Computed values

| crystal | system | theory | remark | Bader charge of the reacting Ru atom at the transition state [e] | Bader charge of the reacting C atom at the transition state [e] | Bader charge of the reacting H atom at the transition state [e] |
|---|---|---|---|---|---|---|
| bare Ru(0001) surface | reaction Ru(EtCp)2 → C14H17Ru* + H* (by C-H scission; Ru(EtCp)2 = bis(ethylcyclopentadienyl)ruthenium) at a full inhibitor layer of butanal (bound by butanal → C4H7O* + ½ H2; 3.8 per nm²), slab cell with a surface area of 1.57 nm² | r²SCAN+rVV10 | the inhibitors move aside, over an unknown barrier | 0.12 | -0.17 | -0.08 |